H/Ge(100)-(2×1) with H-Ge-Ge-H dimers, etch step Br2(g) → Br (on a further H) + Br (on the site's own Ge and its neighbour Ge), with the surface's Ge-Ge (the named bond) and Ge-H parted, which frees HBr (the first reaction of Br2 near the Ge-Ge dimer bond of (*Ge)2(*GeH)GeBr), cell area 1.28 nm²
functional: HSE06-D3(BJ)//r²SCAN+rVV10
remark: not checked against measurements
adsorption energy of the pre-reaction complex (negative if exothermic): -0.46 eV
reaction energy from separated reactants to product: -1.24 eV

α-cristobalite SiO2(101) surface with a single-silanol density of 4.9 nm⁻², reaction O-Mn(iPr-amd)* + N2H4 → O-Mn(NHNH2)* + HiPr-amd (co-reactant's ligand exchange; following O-H* + Mn(iPr-amd)2 → O-Mn(iPr-amd)* + HiPr-amd; the grafted Mn is bonded to one O and one OH of the surface; iPr-amd = N,N'-diisopropylacetamidinato), 1.63 nm² supercell
functional: rev-vdW-DF2//r²SCAN+rVV10
remark: not checked against measurements
precursor-state adsorption energy before reaction (negative = bound): -1.09 eV
energy of the separated products relative to the separated reactants: 0.67 eV
reaction energy excluding product desorption (separated reactants to adsorbed products): -0.60 eV
energy needed to release the adsorbed product into the gas phase: 1.27 eV